DFT results

Compound, Symmetry, System, Functional, Remark, Result
FeCo2Ni, #12, [010] axis strained uniaxially by +1.5%, PET-OMat-S (machine-learned potential), -, strain energy per atom 1.454 meV per atom; uniaxial tensile stress (negative in compression) 2.697 GPa
GaScO3, #8, under +3.6% shear between [001] and [010], PBEsol, -, strain energy per atom 2.694 meV per atom; shear stress 2.133 GPa
kieserite-type H2FeSO5, -, under +1.5% shear between [100] and [010], SevenNet-0 (machine-learned potential), not the ground state, strain energy per atom 0.175 meV per atom; shear stress 0.354 GPa
AlNbAs2Br2, -, "sheet, +0.8% biaxial strain in its plane", MACE-MPA-0+D3(BJ) (machine-learned potential), -, strain energy per atom 0.456 meV per atom; mean in-plane 2D stress (positive = tensile) 0.227 N/m
ZrTi3N4, #166, -1.5% isotropic strain within the (0001) plane, PET-OMat-S (machine-learned potential), -, strain energy per atom 6.452 meV per atom; mean in-plane stress (negative in compression) -6.943 GPa
GaAl3N4, #156, "uniaxial strain ∥ [0001]: +1.6%, transverse dimensions constant", LAK, -, strain energy per atom 3.302 meV per atom; uniaxial tensile stress (negative in compression) 6.568 GPa
BaNb3O6, #160, [0001] axis strained uniaxially by +1%, PET-OMat-S (machine-learned potential), -, strain energy per atom 1.027 meV per atom; uniaxial tensile stress (negative in compression) 2.439 GPa
Y2Sc5InN8, #65, under +2.25% shear between [010] and [001], r2SCAN, -, strain energy per atom 2.889 meV per atom; shear stress 3.294 GPa
CdZnS2, #156, -4.5% isotropic strain within the (0001) plane, PET-OMat-S (machine-learned potential), -, strain energy per atom 32.91 meV per atom; mean in-plane stress (negative in compression) -5.314 GPa
SnSiGe2, #156, -0.8% isotropic strain within the (0001) plane, PET-OMat-S (machine-learned potential), -, strain energy per atom 1.281 meV per atom; mean in-plane stress (negative in compression) -0.986 GPa
ZrSi2O6, #21, "(100)-plane biaxial strain: -4.5%, cell clamped out of plane", PBEsol, -, strain energy per atom 45.74 meV per atom; mean in-plane stress (negative in compression) -8.871 GPa
InGa3As4, #215, -1.2% isotropic strain within the (001) plane, PET-OMAD-S+D3(BJ) (machine-learned potential), -, strain energy per atom 1.888 meV per atom; mean in-plane stress (negative in compression) -1.104 GPa
Al3P2As, #156, [0001] axis strained uniaxially by +0.5%, SevenNet-l3i5+D3(BJ) (machine-learned potential), -, strain energy per atom 0.216 meV per atom; uniaxial tensile stress (negative in compression) 0.661 GPa
m-hafnia, -, [001] axis strained uniaxially by -1%, PBEsol, -, strain energy per atom 0.784 meV per atom; uniaxial tensile stress (negative in compression) -1.921 GPa
B1 lithium fluoride, -, [001] axis strained uniaxially by -1%, PBE, -, strain energy per atom 0.346 meV per atom; uniaxial tensile stress (negative in compression) -0.924 GPa
TaNb3P4, C2, "+2% uniaxial strain along [100], other dimensions held", PBEsol, -, strain energy per atom 8.192 meV per atom; uniaxial tensile stress (negative in compression) 8.579 GPa
In3Ga4P7, #160, -4.5% isotropic strain within the (0001) plane, PBEsol, -, strain energy per atom 49.66 meV per atom; mean in-plane stress (negative in compression) -8.337 GPa
ScNbNi2, #6, [001] axis strained uniaxially by -3%, MACE-MPA-0 (machine-learned potential), -, strain energy per atom 2.698 meV per atom; uniaxial tensile stress (negative in compression) -1.903 GPa
Nb3WO8, #12, [010] axis strained uniaxially by +1.5%, SevenNet-0 (machine-learned potential), doubtful: it relaxed to a cell whose proportions differ from the given one's by over 8%, strain energy per atom 0.877 meV per atom; uniaxial tensile stress (negative in compression) 1.533 GPa
LiOH (lithium hydroxide), #129, [110] axis strained uniaxially by -0.8%, PBEsol+D3(BJ)-ATM, -, strain energy per atom 0.132 meV per atom; uniaxial tensile stress (negative in compression) -0.642 GPa
Mn2AuZn, #123, [110] axis strained uniaxially by +2.25%, SevenNet-0 (machine-learned potential), not the ground state, strain energy per atom 2.047 meV per atom; uniaxial tensile stress (negative in compression) 1.899 GPa
TiO2, P3121, "+1% uniaxial strain along [0001], other dimensions held", WC, -, strain energy per atom 0.688 meV per atom; uniaxial tensile stress (negative in compression) 1.149 GPa
CSi3, #156, "(0001)-plane biaxial strain: +1%, cell clamped out of plane", SevenNet-0 (machine-learned potential), -, strain energy per atom 1.657 meV per atom; mean in-plane stress (negative in compression) 1.851 GPa
CdHg2Te3, C2, +1.5% uniaxial strain along [100], LDA, -, strain energy per atom 0.865 meV per atom; uniaxial tensile stress (negative in compression) 0.631 GPa